First-principles data

At the r²SCAN level, an O atom (bonded to 4 Zn; 3.28 Å from the defect) at an O vacancy (charge +2; the missing O was bonded to 1 In, 1 Ga and 1 Zn; nearest metals Zn at 2.3 Å, In at 2.6 Å, Ga at 2.7 Å, Zn at 3.2 Å and In at 3.4 Å) in amorphous InGaZnO₄ (remark: such values missed their lab check; a learned potential made the glass) shows a quadrupole coupling C_Q of ¹⁷O of 2.49 MHz and a field-gradient asymmetry η of 0.79. According to r²SCAN, an O atom (bonded to 4 Zn; 3.32 Å from the defect) at interstitial H (charge -1; as a hydroxyl; nearest metals Zn at 2.5 Å, Zn at 2.5 Å, Zn at 2.5 Å, Zn at 2.6 Å and Zn at 3.1 Å) in amorphous phase of In-Ga-Zn-O with 1:1:4 cation stoichiometry (remark: such values missed their lab check; a learned potential made the glass; metals trap two of the electrons, and in HSE06 such forms are almost never as stable as charge +1; the sign means little, as η is near 1) has a quadrupole coupling C_Q of ¹⁷O of -1.55 MHz and a field-gradient asymmetry η of 0.93. According to LAK on r²SCAN geometries, an O atom (bonded to 2 In and 2 Zn; 2.50 Å from the defect) at interstitial H (charge -1; as H on metal; nearest metals Zn at 1.7 Å, In at 1.9 Å, Zn at 2.3 Å, Zn at 2.9 Å and Ga at 3.1 Å) in amorphous phase of In-Ga-Zn-O with 1:1:2 cation stoichiometry (remark: such values missed their lab check; a learned potential made the glass; usually not the lowest form at this charge; includes a lasting rearrangement of the glass) has a quadrupole coupling C_Q of ¹⁷O of -1.97 MHz. According to LAK on r²SCAN geometries, an O atom (bonded to 1 In and 2 Ga; 2.37 Å from the defect) at an O vacancy (charge +2; the missing O was bonded to 1 In and 3 Ga; nearest metals In at 2.0 Å, Ga at 2.2 Å, Ga at 2.4 Å, Ga at 2.8 Å and Ga at 3.3 Å) in amorphous In-Ga-O with In:Ga = 1:5 (remark: such values missed their lab check; a learned potential made the glass; includes a lasting rearrangement of the glass) has a quadrupole coupling C_Q of ¹⁷O of 5.21 MHz. At the HSE06 on r²SCAN geometries level, an O atom (bonded to 2 In and 1 Ga; 3.83 Å from the defect) at interstitial H (charge -1; as a hydroxyl; nearest metals Ga at 2.5 Å, In at 2.7 Å, In at 3.0 Å, In at 3.0 Å and In at 3.3 Å) in amorphous In-Ga-Zn oxide (In:Ga:Zn = 3:1:1) (remark: such values missed their lab check; a learned potential made the glass; it may ionize in a larger cell; metals trap two of the electrons, and in HSE06 such forms are almost never as stable as charge +1; includes a lasting rearrangement of the glass) shows a quadrupole coupling C_Q of ¹⁷O of 3.62 MHz. At the r²SCAN level, an O atom (bonded to 3 Ga; 2.70 Å from the defect) at an O vacancy holding one H (charge -1; as H on metal; the missing O was bonded to 3 Ga; nearest metals Ga at 1.3 Å, Ga at 1.6 Å, Ga at 2.6 Å, Ga at 3.5 Å and Ga at 3.5 Å) in amorphous Ga₂O₃ (remark: such values missed their lab check; a learned potential made the glass; metals trap two of the electrons, and in HSE06 such forms are almost never as stable as charge +1) shows a quadrupole coupling C_Q of ¹⁷O of 5.07 MHz and a field-gradient asymmetry η of 0.42. At the HSE06 on r²SCAN geometries level, an O atom (bonded to 2 In and 1 Zn at 1.92 to 2.06 Å) in amorphous In-Ga-Zn oxide (In:Ga:Zn = 4:1:1) (defect-free, quenched sample 2) (remark: such values missed their lab check; a learned potential made the glass) shows a quadrupole coupling C_Q of ¹⁷O of 4.80 MHz. At the LAK on r²SCAN geometries level, an O atom (bonded to 1 In, 1 Ga and 2 Zn; 3.17 Å from the defect) at an O vacancy holding two H (charge 0; as two H on metals; the missing O was bonded to 1 In, 2 Ga and 1 Zn; nearest metals Zn at 1.9 Å, Ga at 2.0 Å, In at 2.2 Å, Ga at 3.0 Å and Ga at 3.2 Å) in amorphous phase of In-Ga-Zn-O with 1:2:1 cation stoichiometry (remark: such values missed their lab check; a learned potential made the glass; includes a lasting rearrangement of the glass) shows a quadrupole coupling C_Q of ¹⁷O of 2.63 MHz. According to HSE06 on r²SCAN geometries, an O atom (bonded to 1 In, 2 Ga and 1 Zn; 2.98 Å from the defect) at interstitial H (charge -1; as H on metal; nearest metals Zn at 1.6 Å, Zn at 2.0 Å, Ga at 2.5 Å, In at 3.2 Å and In at 3.2 Å) in amorphous In-Ga-Zn oxide (In:Ga:Zn = 4:2:3) (remark: such values missed their lab check; a learned potential made the glass; usually not the lowest form at this charge) has a quadrupole coupling C_Q of ¹⁷O of 3.13 MHz. According to r²SCAN, an O atom (bonded to 3 Ga at 1.84 to 1.92 Å) in amorphous Ga-Zn-O with Ga:Zn = 2:1 (quenched sample no. 1, free of defects) (remark: such values missed their lab check; a learned potential made the glass) has a quadrupole coupling C_Q of ¹⁷O of 5.97 MHz and a field-gradient asymmetry η of 0.30. At the HSE06 on r²SCAN geometries level, an O atom (bonded to 1 Ga and 3 Zn at 1.95 to 2.09 Å) in amorphous phase of In-Ga-Zn-O with 1:3:6 cation stoichiometry (quenched sample no. 4, free of defects) (remark: such values missed their lab check; a learned potential made the glass) shows a quadrupole coupling C_Q of ¹⁷O of 4.72 MHz. At the HSE06 on r²SCAN geometries level, an O atom (of a hydroxyl; neighbours In at 2.14 Å (which has 6 O), In at 2.19 Å (6 O), In at 2.39 Å (6 O); H at 0.989 Å; 0.99 Å from the defect) at an O vacancy holding two H (charge +2; as one H on metal and a hydroxyl; the missing O was bonded to 4 In; nearest metals In at 2.0 Å, In at 2.1 Å, In at 2.4 Å, In at 2.6 Å and In at 3.5 Å) in amorphous In-Zn oxide (In:Zn = 1:1) (remark: such values missed their lab check; a learned potential made the glass) shows a quadrupole coupling C_Q of ¹⁷O of -4.80 MHz and a field-gradient asymmetry η of 0.67. According to LAK on r²SCAN geometries, an O atom (bonded to 1 In and 2 Ga at 1.81 to 2.09 Å) in amorphous In-Ga-Zn oxide (In:Ga:Zn = 2:3:1) (defect-free, quenched sample 2) (remark: such values missed their lab check; a learned potential made the glass) has a quadrupole coupling C_Q of ¹⁷O of 6.07 MHz. According to LAK on r²SCAN geometries, an O atom (bonded to 2 In and 2 Zn; 2.79 Å from the defect) at an O vacancy holding two H (charge +2; as one H on metal and a hydroxyl; the missing O was bonded to 2 In and 2 Zn; nearest metals Zn at 1.8 Å, Zn at 2.3 Å, In at 2.5 Å, In at 2.6 Å and Zn at 2.8 Å) in amorphous In-Zn-O with In:Zn = 1:3 (remark: such values missed their lab check; a learned potential made the glass) has a quadrupole coupling C_Q of ¹⁷O of -1.39 MHz. According to HSE06 on r²SCAN geometries, an O atom (bonded to 1 In, 2 Ga and 1 Zn at 1.93 to 2.24 Å) in amorphous phase of In-Ga-Zn-O with 1:3:2 cation stoichiometry (quenched sample no. 3, free of defects) (remark: such values missed their lab check; a learned potential made the glass; the sign means little, as η is near 1) has a quadrupole coupling C_Q of ¹⁷O of -2.61 MHz. According to r²SCAN, an O atom (bonded to 1 In and 2 Ga; 2.34 Å from the defect) at interstitial H (charge -1; as a hydroxyl; nearest metals Ga at 2.4 Å, Ga at 2.5 Å, Ga at 2.9 Å, In at 3.1 Å and Ga at 3.3 Å) in amorphous In-Ga-Zn oxide (In:Ga:Zn = 1:4:1) (remark: such values missed their lab check; a learned potential made the glass; metals trap two of the electrons, and in HSE06 such forms are almost never as stable as charge +1; the sign means little, as η is near 1) has a quadrupole coupling C_Q of ¹⁷O of 4.92 MHz and a field-gradient asymmetry η of 0.90. According to r²SCAN, an O atom (neighbours Zn at 1.89 Å (which has 4 O), Zn at 1.96 Å (4 O), In at 2.09 Å (5 O), Zn at 2.19 Å (5 O); 2.5 Å from the defect) at an O vacancy (charge +2; the missing O was bonded to 3 In and 1 Zn; nearest metals In at 2.1 Å, In at 2.4 Å, Zn at 2.5 Å, In at 2.8 Å and Zn at 3.1 Å) in amorphous phase of In-Ga-Zn-O with 2:1:1 cation stoichiometry (remark: such values missed their lab check; a learned potential made the glass; includes a lasting rearrangement of the glass) has a quadrupole coupling C_Q of ¹⁷O of 2.85 MHz and a field-gradient asymmetry η of 0.65. According to r²SCAN, an O atom (bonded to 3 In and 1 Zn; 2.65 Å from the defect) at an O vacancy holding one H (charge -1; as H on metal; the missing O was bonded to 2 In and 2 Zn; nearest metals Zn at 1.9 Å, Zn at 2.0 Å, In at 2.2 Å, In at 2.4 Å and Zn at 3.3 Å) in amorphous In-Zn-O with In:Zn = 1:2 (remark: such values missed their lab check; a learned potential made the glass; it may ionize in a larger cell; metals trap two of the electrons, and in HSE06 such forms are almost never as stable as charge +1) has a quadrupole coupling C_Q of ¹⁷O of 3.19 MHz and a field-gradient asymmetry η of 0.52. According to HSE06 on r²SCAN geometries, an O atom (bonded to 4 Zn; 3.18 Å from the defect) at an O vacancy (charge 0; the missing O was bonded to 1 Ga and 2 Zn; nearest metals Ga at 1.6 Å, Zn at 1.7 Å, Zn at 2.4 Å, Zn at 2.8 Å and Zn at 2.8 Å) in amorphous Ga-Zn oxide (Ga:Zn = 1:5) (remark: such values missed their lab check; a learned potential made the glass) has a quadrupole coupling C_Q of ¹⁷O of 1.40 MHz. At the LAK on r²SCAN geometries level, an O atom (bonded to 3 In and 1 Ga; 3.04 Å from the defect) at interstitial H (charge -1; as H on metal; nearest metals In at 1.8 Å, Zn at 1.8 Å, In at 2.8 Å, Zn at 2.8 Å and Zn at 3.0 Å) in amorphous phase of In-Ga-Zn-O with 3:1:2 cation stoichiometry (remark: such values missed their lab check; a learned potential made the glass; usually not the lowest form at this charge; includes a lasting rearrangement of the glass) shows a quadrupole coupling C_Q of ¹⁷O of 3.28 MHz. According to HSE06 on r²SCAN geometries, an O atom (of a hydroxyl; neighbours In at 2.19 Å (which has 5 O), In at 2.25 Å (6 O), In at 2.42 Å (6 O); H at 0.979 Å; 0.98 Å from the defect) at an O vacancy holding two H (charge +2; as one H on metal and a hydroxyl; the missing O was bonded to 4 In; nearest metals In at 2.1 Å, In at 2.2 Å, In at 2.7 Å, In at 3.1 Å and In at 3.5 Å) in amorphous In-Zn-O with In:Zn = 2:1 (remark: such values missed their lab check; a learned potential made the glass) has a quadrupole coupling C_Q of ¹⁷O of -6.22 MHz and a field-gradient asymmetry η of 0.67. According to LAK on r²SCAN geometries, an O atom (bonded to 3 In; 3.14 Å from the defect) at an O vacancy (charge 0; the missing O was bonded to 2 In and 2 Ga; nearest metals Ga at 1.8 Å, In at 1.9 Å, Ga at 2.2 Å, In at 2.7 Å and Ga at 3.3 Å) in amorphous In-Ga oxide (In:Ga = 3:1) (remark: such values missed their lab check; a learned potential made the glass; it may ionize in a larger cell) has a quadrupole coupling C_Q of ¹⁷O of -3.33 MHz. At the HSE06 on r²SCAN geometries level, an O atom (bonded to 3 In and 1 Zn; 3.33 Å from the defect) at an O vacancy (charge +2; the missing O was bonded to 2 In and 1 Zn; nearest metals Zn at 2.2 Å, In at 2.3 Å, In at 2.7 Å, Zn at 3.2 Å and In at 3.3 Å) in amorphous phase of In-Ga-Zn-O with 5:1:3 cation stoichiometry (remark: such values missed their lab check; a learned potential made the glass) shows a quadrupole coupling C_Q of ¹⁷O of 3.51 MHz.